Simulation summary

Ca8P5Se (space group I-4); r2SCAN; Se-site Vzz 4.02 ×10²¹ V/m²; quadrupole asymmetry parameter for selenium 0.00
yttrium bismuth nitride (Y₄BiN₃) (space group P6₃/mmc); r2SCAN; Bi-site Vzz -60.2 ×10²¹ V/m²; quadrupole asymmetry parameter for bismuth 0.00; magnitude of CQ(Bi) 614 MHz; highest pure quadrupole resonance frequency of bismuth 102 MHz
sodium neptunium zirconium sulfide (Na₃NpZr₂S₆) (space group C2/m); r2SCAN; Zr-site Vzz -1.60 ×10²¹ V/m²; quadrupole asymmetry parameter for zirconium 0.01; magnitude of CQ(Zr) 6.81 MHz; highest pure quadrupole resonance frequency of zirconium 2.04 MHz
Ca₃Fe₂Se₆O₁₈ (space group R3̄c); r2SCAN+U; Ca-site Vzz 1.77 ×10²¹ V/m²; quadrupole asymmetry parameter for calcium 0.43; magnitude of CQ(Ca) 1.75 MHz; highest pure quadrupole resonance frequency of calcium 0.368 MHz; Se-site Vzz -36.3 ×10²¹ V/m²; quadrupole asymmetry parameter for selenium 0.15
CsMnCrC₆N₆ (space group F4̄3m); r2SCAN; Cs-site Vzz 0.00 ×10²¹ V/m²; Mn-site Vzz 0.00 ×10²¹ V/m²; Cr-site Vzz 0.00 ×10²¹ V/m²; C-site Vzz -6.22 ×10²¹ V/m²; quadrupole asymmetry parameter for carbon 0.04; N-site Vzz -7.12 ×10²¹ V/m²
Sr8Ag2Al (space group Cm); r2SCAN; Ag-site Vzz 2.44 ×10²¹ V/m²; quadrupole asymmetry parameter for silver 0.70; Al-site Vzz 1.46 ×10²¹ V/m²; quadrupole asymmetry parameter for aluminum 0.03; magnitude of CQ(Al) 5.19 MHz; highest pure quadrupole resonance frequency of aluminum 1.56 MHz
C₂H₁₀Ce₂F₁₀N₂ (space group C2/c); r2SCAN+rVV10; C-site Vzz 3.63 ×10²¹ V/m²; quadrupole asymmetry parameter for carbon 0.37
intermetallic CaYGa₃ (space group Cmcm); r2SCAN; Ca-site Vzz 0.63 ×10²¹ V/m²; quadrupole asymmetry parameter for calcium 0.79; magnitude of CQ(Ca) 0.619 MHz; highest pure quadrupole resonance frequency of calcium 0.124 MHz; Y-site Vzz 1.27 ×10²¹ V/m²; quadrupole asymmetry parameter for yttrium 0.74